Computed values

crystal	system	method	remark	Q − Q_self for the vacancy hop, with W as the self-diffusing atom (barrier difference less binding) [eV]
Zr on W's site in amorphous Ni55W45	mean over sites	PBEsol on r2SCAN geometries	the same calculation in r2SCAN missed its lab check; a learned potential made the glass; some hops end in hardly any well; only 1 site gave a value; sites were chosen for an easy hop of the host's atom	-0.91